Br1 I2 Rh1 (C2/m) by r2SCAN+D4 -> average volume per atom 31.1 Å3/atom
SrMgSn2O6 (R3) by DFT-HSE06 -> average volume per atom 12.7 Å3/atom